DFT results

Formula, Space group, Method, Vibrational frequency with the highest IR intensity [1/cm], IIR of the strongest band [km/mol], Total infrared intensity [km/mol], Highest polar LO phonon frequency [1/cm]
Ba2FeGe2O7, P-421m, r2SCAN+U and HSE06, 307, 1512, 6370, 845
Rb3SmP2S8, P21, r2SCAN+rVV10 and r2SCAN, 607, 595, 3574, 627